First-principles data

BF3OSr [P21/c, monoclinic] / HSE06 / calculated minimum direct energy gap: 9.06 eV / calculated band gap with SOC: 8.90 eV
ordered NbW2.5Mo2.5 [C2/m, monoclinic] / r2SCAN / hyperbolic spectral bandwidth Δ(ħω): 0.00 eV / mean imaginary part of the interband dielectric function from 800 to 2500 nm: 30
intermetallic Ca2Rh2ZnSn3 [Cm, monoclinic] / r2SCAN / bulk elastic modulus: 70 GPa
holmium osmium silicide Ho3Os4Si13 [Pm-3n, cubic] / r2SCAN / minimum Os–Si interatomic distance: 2.41 Å / minimum Si–Si interatomic distance: 2.42 Å / minimum Ho–Os interatomic distance: 3.10 Å